Simulation summary

Crystal & Case & Theory & Remark & z(Ge) − z(top atoms of clean surface) [Å] & Distance of Ge from the ideal lattice position [Å] & Nearest-neighbor Ge–Si distance [Å] & Ge Bader charge [e] & Maximum displacement of the host atoms [Å] \\
\hline
substitutional Ge at the W site 1.2 Å below the Si-terminated (112) surface of tetragonal WSi$_2$ & Ge moves off-site on relaxation & rev-vdW-DF2 & a host atom moved far off its site; metastable, as the impurity lies lower away from the site & -0.23 & 1.39 & 2.48 & 0.00 & 1.37 \\